Simulation summary

Task: estimate the DFT-PBEsol result for the (11-20) surface of CoCuAl5 [R3m] (4.2 Å film).
Answer: surface energy 1.45 J/m2

Task: estimate the DFT-PBEsol result for the (10-10) surface of Pb2Sn2S3Se [R-3m] (3.6 Å film).
Answer: surface energy 0.45 J/m2

Task: estimate the DFT-PBEsol result for a neutral Si vacancy (site 4 of 4) in orthorhombic Si2CGe [Pmc21, no. 26] (32-atom host supercell, chemical potentials taken from the elemental phases).
Answer: formation energy 1.50 eV

Task: estimate the DFT-PBEsol result for the (100) surface of Y2Ni2Sn [P4/mbm] (10.9 Å film).
Answer: work function 3.01 eV

Q: What does optB86b-vdW give for orthorhombic HfSn2GeO8 (010) [Cmmm, no. 65] (slab thickness = 10.0 Å)?
A: The electron affinity is 5.88 eV.

Task: estimate the DFT-r2SCAN result for an Al-on-Ge substitution (next to 1 Ge, 2 Ir and 1 Rh) in orthorhombic Ca2IrRhGe4 [Amm2, no. 38] (on 1 of 16 sublattice sites).
Answer: substitution energy -0.48 eV

Q: What does DFT-PBEsol give for a W-on-Sc substitution in 2H-ScCuO2 [P63/mmc, no. 194] (doped with 12.5% tungsten)?
A: The calculated gap between filled and empty levels is 0.344 eV.

Task: estimate the PET-OMat-S (machine-learned potential) result for Au substituting for V in C15 TaV2 [Fd-3m] (1 in 16).
Answer: substitution energy -0.04 eV

Task: estimate the optB88-vdW result for cubic Rb2AgNiF6 (110) [Fm-3m, no. 225] (slab thickness = 11.9 Å).
Answer: net magnetic moment 0.10 μB/atom

Q: What does HISS give for CdSe [Fm-3m] (remark: doubtful: the average over energy may be far from the value at the Fermi level itself, and can even change the other way)?
A: The density of states within about 0.4 eV of the Fermi level is 0.048 states/eV per atom.

Q: What does DFT (LDA) give for CrIr4Rh2Pd [P-4m2] (remark: doubtful)?
A: The net magnetic moment is 0.06 μB/atom.

Q: What does SCAN+rVV10 give for monoclinic strontium orthosilicate (110) [P21/m, no. 11] (slab thickness = 7.7 Å)?
A: The calculated smallest direct gap is 3.100 eV.

Task: estimate the DFT-PBEsol result for full-Heusler MnPd2Sn (110) (slab thickness = 6.7 Å).
Answer: density of states within about 0.2 eV of the Fermi level 0.464 states/eV per atom and largest spin moment on one atom 4.190 μB

Q: What does DFT-HSE06 give for monoclinic RhPt8Pd2 (100) [C2/m, no. 12] (slab thickness = 20.3 Å) (remark: doubtful: it includes the strain energy of another functional's geometry)?
A: The surface energy is 1.77 J/m2.

Q: What does BEEF-vdW give for Zr substituting for Ti in TiTaCr4 [F-43m] (1 in 4)?
A: The density of states within about 0.4 eV of the Fermi level is 0.826 states/eV per atom.

Task: estimate the DFT-PBEsol result for Pb substituting for Sb in Ni9Zn2Sb [P4/mmm] (1 in 4).
Answer: density of states within about 0.4 eV of the Fermi level 1.088 states/eV per atom, spin polarisation near the Fermi level -29.94 %, net spin moment of the cell 9.931 μB and largest spin moment on one atom 0.430 μB

Task: estimate the r2SCAN+SOC result for a nanosheet of monoclinic VTeSe4 [C2/m, no. 12] (number of layers: 1).
Answer: net magnetic moment 0.18 μB/atom

Q: What does BEEF-vdW give for hexagonal CuIn6Sb2 [P-62m, no. 189]?
A: The density of states within about 0.2 eV of the Fermi level is 0.476 states/eV per atom.

Task: estimate the DFT-HSE06 result for orthorhombic ytterbium(II) bromide (010) [Pnnm, no. 58] (slab thickness = 16.9 Å) (remark: doubtful: two programs disagree under PBEsol; 4f levels left out).
Answer: ionization energy 8.25 eV

Q: What does PBEsol+D3 give for trigonal Ca2Ag6Zn (10-10) [P-3m1, no. 164] (slab thickness = 10.1 Å) (remark: doubtful)?
A: The density of states within about 0.2 eV of the Fermi level is 0.421 states/eV per atom.

Task: estimate the r2SCAN+D3(BJ) result for an As-on-S substitution (site 1 of 7) in trigonal Ta2Sn2S7Se [P3m1, no. 156] (on 1 of 28 sublattice sites).
Answer: lattice constant a 3.531 Å, lattice constant c 23.94 Å, mean distance from the doped site to its 3 nearest neighbours 2.641 Å and change in volume per atom 0.188 %

Task: estimate the DFT (LDA) result for a nanosheet of rhombohedral Sn3Se4 [R-3m, no. 166] (layer count 2) (remark: doubtful).
Answer: density of states within about 0.2 eV of the Fermi level 0.484 states/eV per atom

Q: What does SevenNet-l3i5 (machine-learned potential) give for monoclinic Zn4SiGe3As8 [C2, no. 5]?
A: The volume is 23.4 Å³/atom.

Q: What does HISS+SOC give for a (001) slab of Nb8Pd (~14 Å thick ({110} of the parent cubic lattice), outermost Nb replaced by Zr)?
A: The work function is 4.48 eV.

Task: estimate the DFT-HSE06 result for monoclinic IrBiSb [P21/c, no. 14] (remark: doubtful: the gap is so narrow that the bands may be inverted).
Answer: mean electron effective mass 0.25 m_e

Task: estimate the r2SCAN+SOC result for CsCuS [Cmcm] (remark: doubtful: it includes the strain energy of another functional's geometry).
Answer: formation energy -0.92 eV/atom

Q: What does DFT-r2SCAN give for a Pb-on-In substitution (site 1 of 3) in tetragonal Rh4NiIn5 [P4/mmm, no. 123] (on 1 of 20 sublattice sites)?
A: The substitution energy is 1.51 eV.

Q: What does DFT-PBEsol give for neutral Ba on the Pb site in tetragonal BaPbCl4 [P4/mmm, no. 123] (24-atom host supercell, chemical potentials taken from the elemental phases)?
A: The formation energy is -4.38 eV.

Task: estimate the DFT-r2SCAN result for monoclinic Ba3Mn3Zn3Se8S [Cm, no. 8] (far configuration) (remark: not the ground state).
Answer: net spin moment of the cell 30 μB, largest spin moment on one atom 4.592 μB and interaction energy of the pair (negative for attraction) -0.108 eV

Q: What does DFT-r2SCAN give for rhombohedral GaAl4P2As3 [R3m, no. 160]?
A: The lattice constant a is 3.956 Å and the lattice constant c is 48.46 Å.

Task: estimate the DFT-r2SCAN result for an O-on-N substitution (next to 6 Ta) in orthorhombic Ta2NbN3 [Amm2, no. 38] (doped with 16.7% oxygen).
Answer: lattice constant a 2.906 Å, lattice constant b 2.942 Å, lattice constant c 15.28 Å, mean distance from the doped site to its 6 nearest neighbours 2.251 Å and change in volume per atom 0.493 %

Task: estimate the DFT-HSE06 result for a Ca-on-Ba substitution (12-fold site) in monoclinic BaHf2O5 [C2/m, no. 12] (on 1 of 6 sublattice sites).
Answer: calculated widest gap near the Fermi level 5.160 eV and calculated gap between filled and empty levels 5.160 eV